Crystal	System	Functional	Remark	Result
bare C54-TiSi2(001)	Ge atom (in GeH3; bonded to 3 H, and to Si and Ti of the surface) of reacted GeH4 (split into GeH3 (on Si and Ti) and H (on Si and Ti)), coverage 0.64 per nm²	RPBE ΔSCF on r2SCAN+rVV10 geometries	not checked against measurements; the thin slab distorts; the surface is metastable, as it has a lower form; a 3p hole stands in for the 3d one; other products may be lower	germanium 3d5/2 core-electron binding energy shift (ΔCEBE) from Ge bonded to 4 H in gaseous GeH4, after addition of the work function of the surface without adsorbate -3.37 eV
Mo(110)-(2×1) with 0.5 ML of O in threefold hollow sites	Ge atom (bonded to 4 H) of intact adsorbed GeH4, coverage 0.89 per nm²	r2SCAN ΔSCF on r2SCAN+rVV10 geometries	not checked against measurements; a 3p hole stands in for the 3d one; at best metastable, as a reacted form is lower	germanium 3d5/2 core-electron binding energy shift (ΔCEBE) from Ge bonded to 4 H in gaseous GeH4, after addition of the work function of the surface without adsorbate -1.57 eV; initial-state Ge 3d5/2 CLS vs Ge bonded to 4 H in GeH4(g), after adding Φ of the adsorbate-free surface 1.35 eV; screening contribution to the Ge 3d5/2 binding energy shift with respect to Ge bound to 4 H in gaseous GeH4, with the work function of the adsorbate-free surface added -2.92 eV
bare Cu(111)	Ge atom (in Br2Ge; bonded to 2 Br, and to 3 Cu of the surface) of reacted GeBr4 (split into Br2Ge (on Cu) and 2 × Br (on Cu)), coverage 1.14 per nm²	RPBE ΔSCF on r2SCAN+rVV10 geometries	not checked against measurements; a 3p hole stands in for the 3d one; other products may be lower	germanium 3d5/2 core-electron binding energy shift (ΔCEBE) from Ge bonded to 4 Br in gaseous GeBr4, after addition of the work function of the surface without adsorbate -4.35 eV
bare Ru(0001) surface	Ge atom (in GeH; bonded to H, and to 3 Ru of the surface) of reacted GeH4 (split into GeH (on Ru) and 3 × H (on Ru)), coverage 0.99 per nm²	RPBE ΔSCF on r2SCAN+rVV10 geometries	not checked against measurements; a 3p hole stands in for the 3d one; other products may be lower	germanium 3d5/2 core-electron binding energy shift (ΔCEBE) from Ge bonded to 4 H in gaseous GeH4, after addition of the work function of the surface without adsorbate -3.19 eV